Calculated properties

- TiSn3S4Te4 [R3m], -1.6% biaxial strain in the (0001) plane: PBEsol average DOS within approximately ±0.4 eV of the Fermi level 0.403 states/eV per atom, elastic strain energy 2.449 meV atom⁻¹, average in-plane normal stress (+ tensile, − compressive) -0.702 GPa
- ZrVSe4 [Pc]: LDA average DOS within approximately ±0.4 eV of the Fermi level 0.388 states/eV per atom, electron spin polarization in an energy window around E_F 70.90 %, maximum spin magnetic moment on a single atom 1.503 Bohr magnetons